{"compound": "hydroxylated monoclinic HfO2(001), with 7.6 bridging OH per nm², after replacing 5.7 OH per nm² by Cl", "system": "reaction OH(surface) + HCl(g) → Cl(surface) + H2O(g), 1.05 nm² cell", "method": "HSE06//r²SCAN+rVV10", "remark": "not checked against measurements", "mean ΔE_rxn from zero up to this coverage [eV]": 0.07, "mean energy of reaction for raising the coverage from 3.8 per nm² to this value [eV]": 0.26}
{"compound": "Al(110) slab, initially bare, with I surface coverage of 8.9 atoms per square nanometre", "system": "reaction I(g) → I(surface), surface unit cell of 0.90 nm²", "method": "r²SCAN+rVV10", "remark": "this method missed its lab check; a rebuilt layer, which a real surface needn't reach", "mean ΔE_rxn from zero up to this coverage [eV]": -2.58}
{"compound": "partially F-substituted Si(110):H (one H per top Si atom, 0.8 H nm⁻² exchanged for F)", "system": "reaction H(surface) + HF(g) → F(surface) + H2(g), surface unit cell of 1.25 nm²", "method": "HSE06//r²SCAN+rVV10", "remark": "r2SCAN+rVV10 missed its lab check on metals", "mean ΔE_rxn from zero up to this coverage [eV]": -0.82}